crystal  space group  system  functional  remark  result
orthorhombic magnesium silicon nitride  -  +1.2% uniaxial deformation along [100]  MACE-MPA-0 (machine-learned potential)  -  elastic strain energy 1.137 meV atom⁻¹; stress along the uniaxial loading direction (positive for tension) 2.809 GPa
Sr₂OIBr  Ima2  (100) plane strained biaxially by +1.5%  vdW-DF-cx  -  elastic strain energy 2.311 meV atom⁻¹; average in-plane stress (tensile positive) 0.796 GPa
CaHgI₂  R3̄m  (112̄0) plane strained biaxially by +4.5%  rev-vdW-DF2  -  elastic strain energy 9.493 meV atom⁻¹; average in-plane stress (tensile positive) 0.727 GPa
ordered Sc₀.₇₅In₀.₂₅N  Pmmm  (010) plane strained biaxially by +2.4%, remaining dimensions unchanged  PET-OMat-S+D3(BJ) (machine-learned potential)  -  elastic strain energy 18.32 meV atom⁻¹; average in-plane stress (tensile positive) 9.807 GPa
ditantalum pentoxide  Cmmm  +4.5% [001]/[100] shear strain  PBEsol+D3(BJ)-ATM  -  elastic strain energy 5.411 meV atom⁻¹; τ_shear 2.820 GPa
rhombohedral LaGaO3  R-3c  -1% uniaxial strain along [0001]  DFT-PBEsol  -  elastic strain energy 1.047 meV atom⁻¹; stress along the uniaxial loading direction (positive for tension) -2.646 GPa
monoclinic diarsenic tritelluride  -  (001) plane strained biaxially by +2%  SCAN+rVV10  -  elastic strain energy 3.849 meV atom⁻¹; average in-plane stress (tensile positive) 1.071 GPa
β-cristobalite silicon(IV) oxide  I4̄2d  +2.4% [110]/[001] shear strain  MS2  -  elastic strain energy 0.658 meV atom⁻¹; τ_shear 0.594 GPa
AgCuF6  R-3  +2.4% biaxial strain in the (11-20) plane, other dimensions held  DFT-HSE06  doubtful: two programs disagree under PBEsol  elastic strain energy 4.830 meV atom⁻¹
RbMgH₂F  P4/mmm  +2.25% [110] uniaxial strain, lateral dimensions fixed  DFT-r2SCAN  -  elastic strain energy 1.938 meV atom⁻¹; stress along the uniaxial loading direction (positive for tension) 1.970 GPa
3R-MoS2  R3m  +1% uniaxial strain along [0001]  r²SCAN+D3(BJ)  -  elastic strain energy 0.121 meV atom⁻¹; stress along the uniaxial loading direction (positive for tension) 0.455 GPa
Pd₃In  Pm3̄m  -1.6% uniaxial deformation along [110]  SevenNet-0 (machine-learned potential)  -  elastic strain energy 1.540 meV atom⁻¹; stress along the uniaxial loading direction (positive for tension) -1.957 GPa